Simulation summary

[DFT-r2SCAN] Li3MgPd4Zn4 (space group Cm): mean distance between the palladium site and the 14 closest atoms = 2.850 angstrom